At the DFT-PBEsol level, N substituting for O in AuBiOS in Cmme (12.5% N) shows an electronic density of states near the Fermi level (within about 0.4 eV) of 0.141 states/eV per atom.